Task: estimate the r2SCAN+rVV10 result for a shorted capacitor of polar (Pca21) Hf0.5Zr0.5O2 (111) between Rh(111) electrodes (6 cation planes thick, ordered alloy, fcc Rh strained to fit the film, abrupt single-domain model, polarization counted from cubic fluorite, with 1/2 F added for each outermost cation at its top interface, at the top electrode) (remark: this method missed its lab check; rough, as the potential in the film isn't linear; includes any change in the interface's bonding).
Answer: Φn(P away from electrode) − Φn(P toward electrode) -0.40 eV and λ_eff -0.049 Å

Task: estimate the r2SCAN with HSE06 band edges result for an indium dopant on a tantalum site (In_Ta) in Aurivillius-phase strontium bismuth tantalum oxide [Cmc21] (at the chemical-potential limit giving the lowest formation energy, Δμ(In) = -2.98 eV, Δμ(Ta) = -8.87 eV (elemental references)) (remark: not checked against measurements).
Answer: formation energy at the VBM for charge state -2 4.67 eV and midgap formation energy 0.91 eV

Task: estimate the PBEsol on HSE06 geometries result for the complex formed by a magnesium dopant on an indium site and a germanium dopant on an indium site (Mg_In–Ge_In) in cubic diindium trioxide (charge +1, spin 1/2, on the In site with 6 O at a mean 2.18 Å and the In site with 6 O at a mean 2.19 Å, about C1 symmetry, nucleus: In with 6 O at 2.11 to 2.29 Å, 2.29 Å from the atom with the most spin) (remark: a lower, rearranged state exists).
Answer: ¹¹⁵In nuclear quadrupole coupling constant 152 MHz and integrated spin magnetization in the atom's Voronoi volume -0.005 electrons

Task: estimate the r2SCAN ΔSCF result for a Ga atom (neighbours O at 1.82, 1.86, 1.88 and 1.88 Å; nearest metal Ga at 2.98 Å) in amorphous In-Ga oxide (In:Ga = 1:2) (defect-free, quenched sample 5) (remark: not checked against measurements; a learned potential made the glass).
Answer: EB(Ga 2p) − ⟨EB(Ga 2p, defect-free film)⟩ -0.07 eV

Q: What does rev-vdW-DF2 give for an ordered monolayer of the phosphonic acid C6H7O3P (R-PO(OH)2 → RPO3H* + ½ H2, R = phenyl) on clean θ-TaN(0001) (Ta-terminated) (3.84 molecules/nm², 2 per cell) (remark: this kind of calculation missed its lab check; such tilts were far too large; not every molecule is bonded to the surface; a ring has leant over, and binds through its carbons; a proton has passed between the heads, so the equation gives their average form)?
A: The mean θ_tilt (tail axis to surface normal) is 71 °.

Task: estimate the HISS result for Ag on C's site in C [Fd-3m] (net spin 2 μB at charge +1 and 3 μB at charge 0) (remark: the spin is unsure; such values missed their lab check).
Answer: Eem for electron capture at q = +1 (vertical, if radiative) 4.20 eV, vertical photoionisation energy for electron release from charge state 0 4.54 eV, Eem^vert (h⁺ capture, initial q = 0) 1.48 eV and optical ionization energy (vertical) for hole detrapping from charge +1 1.82 eV

Q: What does PBEsol give for the band of the bend of OH bonded to Si (mixed with the Si-O stretch of OH bonded to Si; the higher in wavenumber of 2 such; one mode per cell) at the reacting site before the step O-HfCl3* + MeNH2 → O-HfCl2(NHMe)* + HCl (earlier: HfCl4 binds at O-H and loses Cl as HCl) on α-cristobalite SiO2(101) with 4.9 single silanols per nm² (1.6 nm² cell) (remark: not checked against measurements; rough, from few k-points)?
A: The absolute IR intensity A per cell (E ∥ surface, both directions summed) is 93 km/mol.

Task: estimate the RPBE//r2SCAN+rVV10 result for the ligand transfer Cl* + Al(CH3)3 → CH3* + AlCl(CH3)2, which hands CH3 to a top Hf atom (originally bonded to 4 O and 3 Cl) on Cl-covered monoclinic HfO2(-111), 9.2 Cl atoms/nm² (surface unit cell of 1.31 nm²) (remark: not checked against measurements; a far lower form of the product probably exists; includes the strain of a crowded layer).
Answer: net reaction energy including product desorption, relative to the separated reactants 0.30 eV, energy change from the separated reactants to the products as adsorbed, desorption not included 0.56 eV and desorption energy (E_des) of the gas-phase product -0.26 eV

Task: estimate the RPBE result for Cr at the Σ5 (001) twist grain boundary in fcc Rh (A = 0.72 nm² per solute) (remark: the same calculation in r2SCAN missed its lab check).
Answer: E_seg at the most favorable segregation site, relative to a substitutional site in bulk Rh (negative if bound) -0.09 eV

Task: estimate the LAK on r2SCAN geometries result for an O atom (of a hydroxyl; neighbours Zn at 2.00 Å (which has 4 O), Zn at 2.08 Å (4 O), Zn at 2.10 Å (4 O); H at 0.972 Å; 0.97 Å from the defect) at interstitial H (charge -1; as a hydroxyl; nearest metals In at 2.5 Å, Zn at 2.5 Å, Zn at 2.6 Å, Zn at 2.6 Å and Zn at 2.7 Å) in a-InZnO (In:Zn = 1:3) (remark: such values missed their lab check; a learned potential made the glass; it may ionize in a larger cell; metals trap two of the electrons, and in HSE06 such forms are almost never as stable as charge +1; includes a lasting rearrangement of the glass).
Answer: ¹⁷O quadrupolar coupling constant C_Q -6.07 MHz and ηQ 0.28

Q: What does HSE06 on r2SCAN geometries give for a Ga atom (bonded to 4 O; 2.99 Å from the defect) at an O vacancy (charge +2; the missing O was bonded to 2 Ga and 1 Zn; nearest metals Zn at 1.9 Å, Ga at 1.9 Å, Ga at 3.0 Å, Zn at 3.3 Å and Ga at 3.5 Å) in a-GaZnO (Ga:Zn = 2:1) (remark: such values missed their lab check; a learned potential made the glass)?
A: The ⁷¹Ga quadrupolar coupling constant C_Q is 17.0 MHz.

Task: estimate the HSE06 on r2SCAN geometries result for an O atom (bonded to 2 Ga and 1 Zn at 1.85 to 2.02 Å) (the higher in coupling of 2 such) in amorphous In-Ga-Zn oxide (In:Ga:Zn = 1:3:6) (defect-free, quenched sample 5) (remark: such values missed their lab check; a learned potential made the glass).
Answer: ¹⁷O quadrupolar coupling constant C_Q 5.28 MHz